Computed values

transition-state theory on optB88-vdW//r2SCAN+rVV10 predicts that bis(cyclopentadienyl)dihydridomolybdenum adsorbed on a full inhibitor layer of butanethiol (bound by BuSH → C4H9S* + ½ H2; 5.9 per nm²) on clean Mo(110) surface (lateral cell area: 1.54 nm²) (remark: not checked against measurements; with estimated vibrations) has a base-10 logarithm of the rate constant for desorption of the intact molecule in s⁻¹ at 150 °C of 12.1 and a base-10 logarithm of the rate constant for desorption of the intact molecule in s⁻¹ at 250 °C of 13.0.
r2SCAN+rVV10 gives the ligand transfer F* + Si(CH3)4 → CH3* + SiF(CH3)3, which hands CH3 to a top Zn atom (originally bonded to 5 F) on ZnF2(110) surface (lateral cell area of 1.65 nm²) a Bader charge of the reacting F atom at the transition state of -0.83 e, a Bader charge of the reacting Si atom at the transition state of 2.85 e and a Bader charge of the reacting C atom at the transition state of -0.40 e.
ωB97M-V//ωB97X-D3(BJ) gives gaseous MoS3 (name: molybdenum trisulfide) (remark: not checked against measurements; unsure, as CCSD(T) disagrees; the double hybrid and the other functionals disagree; spin-contaminated) an IE_ad (rearranged cation structure) of 8.31 eV.
DD-r2SCAN gives a Rh-on-Hf substitution (RhHf) in m-HfO2 (overall spin moment 0 μB when the defect charge is -3, 1 μB when it is -4, metastable arrangement when it is -3) (remark: one charge is never the lowest (negative U)) a charge-state transition level (3−/4−) referenced to the VBM of 5.14 eV and a charge-state transition level (3−/4−) under the CBM of 1.44 eV.